compound; system; theory; distance between the oxygen solute and its closest tungsten neighbor [angstrom]; Bader charge on the O solute atom [e]; V_Voronoi of the O solute [Å3]
O at the Σ17 (530)[001] symmetric tilt grain boundary in bcc W; most stable site, one solute atom per 0.88 nm²; DFT (r2SCAN); 2.04; -1.27; 12.4